| Crystal | Space group | System | Method | Remark | Result |
|---|---|---|---|---|---|
| rhombohedral Mg₄Ta₃MnN₈ | R3̄m, no. 166 | neutral Mn_Ta, 32-atom supercell | HSE06 | - | density of states within about 0.4 eV of the Fermi level 0.116 states/eV per atom; spin polarisation near the Fermi level 17.90 %; net spin moment of the cell 12.62 μB; largest spin moment on one atom 4.235 μB |
| rhombohedral Sc₂TeSe | R3m, no. 160 | I_Te, sublattice concentration 1/7 | PBEsol | - | substitution energy 0.81 eV |
| orthorhombic TaNbCo | Fmmm, no. 69 | (110) slab, thickness t = 8.5 Å | r2SCAN+rVV10 | doubtful: it includes the strain energy of another functional's geometry | surface energy 3.19 J/m² |
| triclinic AgIn₆Au₅Sn₃ | P1, no. 1 | - | PBEsol | - | lattice constant a 4.589 Å; lattice constant b 8.006 Å; lattice constant c 10.38 Å |
| rhombohedral SnGe₃S₆SeTe | R3m, no. 160 | - | PBEsol | - | density 4.782 g/cm³; mean distance to the nearest neighbour 2.480 Å; lattice constant a 7.125 Å; lattice constant c 17.43 Å; mean distance from Sn to its 6 nearest neighbours 2.560 Å; mean distance from Ge to its 6 nearest neighbours 2.512 Å |
| monoclinic NbMo₃S₂Se₆ | Cm, no. 8 | neutral S_Se (site 2 of 6), 24-atom supercell | r2SCAN+D3(BJ) | - | mean outward shift of the defect site's first shell of neighbours -0.035 Å; largest shift of a host atom 0.037 Å |
| MgCd2Cl6 | C2/m | sheet, 2 layers | HSE06+D3 | - | mean distance to the nearest neighbour 2.568 Å; height between the outermost atoms 8.956 Å; mean spacing of the layers 6.038 Å |
| RbCrVCl₆ | - | (112̄0) thin film, ~9 Å thick, outermost Cl replaced by I | HSE06 | - | ionization potential 6.25 eV |
| monoclinic Ag₂Zn₈Ga | C2/m, no. 12 | (001) slab, thickness t = 19.0 Å | r2SCAN | - | work function 4.18 eV |
| monoclinic LuHOSe | P2₁/m, no. 11 | (100) slab, thickness t = 5.1 Å | PBEsol | - | electron affinity 2.81 eV |
| tetragonal Fe₃Al₄ | I4/mmm, no. 139 | (100) slab, thickness t = 4.5 Å | HSE06 | doubtful: the cells may be in different spin or electronic states, so their differences needn't come from the stated change | net magnetic moment 1.15 μB per atom |
| Rh3CoGa4 | P4/mmm | (110) surface, 4.2 Å film | r2SCAN | - | mean distance to the nearest neighbour 2.541 Å; distance between the film's outermost nuclei 2.288 Å; shortest distance between two atoms 2.518 Å |
| Ca8Bi5S | I-4 | neutral Bi vacancy (site 1 of 2), 28-atom cell | PBEsol | doubtful: the average over energy may be far from the value at the Fermi level itself, and can even change the other way | density of states within about 0.4 eV of the Fermi level 0.121 states/eV per atom |
| orthorhombic CuTiGe | Pnma, no. 62 | - | LDA | - | theoretical band gap 0.00 eV |
| Ra4TeSH4 | Cmmm | - | r2SCAN | - | mean distance from S to its 20 nearest neighbours 4.025 Å |
| tetragonal Ta₂NbRu₂Cu | P4mm, no. 99 | - | LDA | doubtful: it includes the strain energy of another functional's geometry | formation energy -0.09 eV per atom |